## gas-phase dissociation GaMe(NHtBu)⁺ → GaMe + NHtBu⁺ (rearranged)
ωB97M-V//ωB97X-D3(BJ) results
remark: not checked against measurements
ΔE_diss(0 K): 0.89 eV

## the gas-phase dissociation [(InBr3)2]⁻ → InBr3⁻ + InBr3
ωB97M-V//ωB97X-D3(BJ) results
remark: not checked against measurements
ΔE_diss(0 K): 1.51 eV

## gas-phase dissociation PCl2(NEt2)⁺ → PCl(NEt2) + Cl⁺
ωB97M-V//ωB97X-D3(BJ) results
remark: not checked against measurements; the ion is at best metastable
ΔE_diss(0 K): 8.12 eV

## bond cleavage in the gas-phase Bi(SH) anion yielding neutral Bi and the SH anion
ωB97M-V//ωB97X-D3(BJ) results
remark: not checked against measurements
ΔE_diss(0 K): 1.51 eV

## gas-phase dissociation BuPO3H2⁺ (rearranged) → CH3CHCH2CH2P(O)(OH)2 + H⁺, parent molecule: butylphosphonic acid
ωB97M-V//ωB97X-D3(BJ) results
remark: not checked against measurements
ΔE_diss(0 K): 9.09 eV

## gas-phase fragmentation AlCl2(OCH2CF3)⁺ → AlCl(OCH2CF3)⁺ + Cl with rearrangement of the fragment ion
ωB97M-V//ωB97X-D3(BJ) results
remark: not checked against measurements
ΔE_diss(0 K): 1.20 eV

## gas-phase Nb–H bond cleavage in NbH⁻ yielding Nb⁻ + H
ωB97M-V//ωB97X-D3(BJ) results
remark: not checked against measurements; a ground state's spin is unsure; an atom's spin-orbit lowering may be too small
ΔE_diss(0 K): 2.68 eV

## gas-phase dissociation Ru(CO)3(NCMe)⁺ → Ru(CO)3⁺ + MeCN, NCMe: acetonitrile
ωB97M-V//ωB97X-D3(BJ) results
remark: not checked against measurements; far from the other functionals
ΔE_diss(0 K): 2.29 eV

## gas-phase fragmentation of IO2⁺ to O⁺ and neutral IO
ωB97M-V//ωB97X-D3(BJ) results
remark: not checked against measurements; spin-contaminated
ΔE_diss(0 K): 5.98 eV

## the gas-phase dissociation RhCp(C2H4)2⁻ → Rh(C2H4)2⁻ + Cp
ωB97M-V//ωB97X-D3(BJ) results
remark: not checked against measurements; the ion is at best metastable
ΔE_diss(0 K): 2.32 eV

## unimolecular decomposition of the isolated PH2(SH) cation to PH2 + SH⁺
ωB97M-V//ωB97X-D3(BJ) results
remark: not checked against measurements
ΔE_diss(0 K): 4.16 eV

## the gas-phase dissociation InMe(NHMe)⁺ → InMe + NHMe⁺ (rearranged)
ωB97M-V//ωB97X-D3(BJ) results
remark: not checked against measurements
ΔE_diss(0 K): 1.11 eV

## gas-phase dissociation InCpMe⁺ → InMe⁺ + Cp
ωB97M-V//ωB97X-D3(BJ) results
remark: not checked against measurements
ΔE_diss(0 K): 2.78 eV

## the gas-phase dissociation CHClI2⁺ (rearranged) → CClI2 + H⁺
ωB97M-V//ωB97X-D3(BJ) results
remark: not checked against measurements
ΔE_diss(0 K): 8.16 eV

## the gas-phase dissociation VCl3(OEt)⁻ → VCl3 + OEt⁻
ωB97M-V//ωB97X-D3(BJ) results
remark: not checked against measurements
ΔE_diss(0 K): 5.00 eV

## dissociation of SnHCl⁻ into SnCl and H⁻ in the gas phase
ωB97M-V//ωB97X-D3(BJ) results
remark: not checked against measurements
ΔE_diss(0 K): 3.15 eV

## gas-phase dissociation ZrCl4(NMe3)⁻ → ZrCl3(NMe3) + Cl⁻
ωB97M-V//ωB97X-D3(BJ) results
remark: not checked against measurements
ΔE_diss(0 K): 2.40 eV

## gas-phase dissociation InMe2(vinyl)⁻ → InMe(vinyl) + CH3⁻
ωB97M-V//ωB97X-D3(BJ) results
remark: not checked against measurements
ΔE_diss(0 K): 3.02 eV

## gas-phase dissociation InMe2(NCO)⁻ → InMe2 + NCO⁻
ωB97M-V//ωB97X-D3(BJ) results
remark: not checked against measurements
ΔE_diss(0 K): 1.66 eV

## decomposition of gaseous CHF2CF2CHF2⁻ (loosely associated fragments) into neutral CHF2CF2CF2 and the H⁻ anion, parent molecule: 1,1,2,2,3,3-hexafluoropropane
ωB97M-V//ωB97X-D3(BJ) results
remark: not checked against measurements; the ion is at best metastable
ΔE_diss(0 K): 3.51 eV

## gas-phase dissociation ZnMe(iPr)⁺ → ZnMe + iPr⁺
ωB97M-V//ωB97X-D3(BJ) results
remark: not checked against measurements; unsure, as CCSD(T) disagrees
ΔE_diss(0 K): 1.85 eV

## CO elimination from gaseous Rh(CO)3(NO)⁺ yielding Rh(CO)2(NO)⁺
ωB97M-V//ωB97X-D3(BJ) results
remark: not checked against measurements; far from the other functionals; the double hybrid and the other functionals disagree
ΔE_diss(0 K): 1.45 eV

## gas-phase dissociation HfCp2Cl⁻ → HfCpCl + Cp⁻
ωB97M-V//ωB97X-D3(BJ) results
remark: not checked against measurements; a ground state's spin is unsure; spin-contaminated
ΔE_diss(0 K): 3.12 eV

## gas-phase dissociation Mo(O2CH)2⁻ (rearranged) → Mo(O2CH)⁻ + O2CH
ωB97M-V//ωB97X-D3(BJ) results
remark: not checked against measurements; a ground state's spin is unsure
ΔE_diss(0 K): 5.11 eV

## gas-phase dissociation Mo(NtBu)2(OH)2⁻ → Mo(NtBu)(OH)2⁻ + NtBu
ωB97M-V//ωB97X-D3(BJ) results
remark: not checked against measurements
ΔE_diss(0 K): 4.31 eV

## gas-phase cleavage of the parent ion GaCl(OH)2⁺ into the fragment ion Ga(OH)2⁺ and atomic Cl
ωB97M-V//ωB97X-D3(BJ) results
remark: not checked against measurements
ΔE_diss(0 K): 1.01 eV

## gas-phase dissociation SiI(NMe2)2⁺ → SiI(NMe2)⁺ + NMe2
ωB97M-V//ωB97X-D3(BJ) results
remark: not checked against measurements
ΔE_diss(0 K): 4.52 eV

## the gas-phase dissociation InCl(NH2)2⁺ → InCl(NH2) + NH2⁺
ωB97M-V//ωB97X-D3(BJ) results
remark: not checked against measurements
ΔE_diss(0 K): 5.21 eV

## dissociation of GeHBr3⁻ into GeBr3 and H⁻ in the gas phase
ωB97M-V//ωB97X-D3(BJ) results
remark: not checked against measurements
ΔE_diss(0 K): 4.10 eV

## gas-phase dissociation SiCl3(dmae)⁺ → SiCl3⁺ + dmae, dmae: 2-dimethylaminoethoxo
ωB97M-V//ωB97X-D3(BJ) results
remark: not checked against measurements
ΔE_diss(0 K): 5.11 eV

## gas-phase dissociation V(O)Me⁻ → VMe + O⁻
ωB97M-V//ωB97X-D3(BJ) results
remark: not checked against measurements; unsure, as CCSD(T) disagrees
ΔE_diss(0 K): 5.95 eV

## dissociation of SiOI2⁻ into SiI2 and O⁻ in the gas phase
ωB97M-V//ωB97X-D3(BJ) results
remark: not checked against measurements
ΔE_diss(0 K): 6.11 eV